First-principles data

Th2PuP3 in Immm / r2SCAN meta-GGA / DOS at the Fermi level 0.50 per eV per atom
Ta5GaP2 in I4/mcm / r2SCAN meta-GGA / DOS at the Fermi level 0.43 per eV per atom
Pd2Zn3Al2 in C2/m / r2SCAN meta-GGA / DOS at the Fermi level 0.18 per eV per atom
Sr2MgCu2 in Immm / r2SCAN meta-GGA / DOS at the Fermi level 0.56 per eV per atom